cubic lead telluride (100)/tetragonal Si3Ge(112) [diamond structure (110)] interface, lattice match 2
functional: r²SCAN+rVV10
separation work: 0.958 J m⁻²
shortest nearest-neighbor distance across the interface: 2.56 Å
dipole potential step across the interface: -0.857 eV